Simulation summary

PdSe2 [Pa-3], (100) surface; RPBE; DFT (RPBE) adsorption energy for H* 0.47 eV; E_ads of OH (RPBE) 1.46 eV; RPBE adsorption energy of H relative to that of OH -0.99 eV
orthorhombic PtSi [Pnma, #62], (011) slab; RPBE; DFT (RPBE) adsorption energy for H* -0.607 eV; E_ads of CO (RPBE) -0.40 eV; RPBE adsorption energy of H relative to that of CO -0.21 eV
Ag3Ga [P-6m2, #187], (0001) slab; RPBE (remark: relaxed again to a volume 10% larger than its try's); DFT (RPBE) adsorption energy for H* 0.32 eV; E_ads of OH (RPBE) 0.35 eV; RPBE adsorption energy of H relative to that of OH -0.03 eV
FeCo8 [I4/mmm, #139], (301) slab; RPBE; DFT (RPBE) adsorption energy for H* -0.44 eV
FeNb4S8 [P63/mmc, #194], (0001) slab; RPBE; DFT (RPBE) adsorption energy for H* 0.25 eV; E_ads of OH (RPBE) -0.54 eV; RPBE adsorption energy of H relative to that of OH 0.79 eV
HfBr [R-3m, #166], (0001) slab; RPBE; DFT (RPBE) adsorption energy for H* 0.263 eV; E_ads of CO (RPBE) -0.01 eV; RPBE adsorption energy of H relative to that of CO 0.27 eV
Ga3AlP4 [P-43m], (100) surface; RPBE; DFT (RPBE) adsorption energy for H* 0.41 eV
orthorhombic Lu2W3O12, (100) slab; RPBE; DFT (RPBE) adsorption energy for H* 1.41 eV